Calculated properties

| compound | symmetry | theory | shear modulus (Hill average) [GPa] | Young's modulus (Hill average) [GPa] | energy relative to the P-421m structure [meV/atom] | Poisson's ratio (Hill average) | longitudinal speed of sound in a polycrystal [km/s] | transverse speed of sound in a polycrystal [km/s] |
|---|---|---|---|---|---|---|---|---|
| BaSe₃ (barium triselenide) | Cmcm | GGA-PBEsol | 8.47 | 22.37 | 85.00 | 0.320 | 2.572 | 1.323 |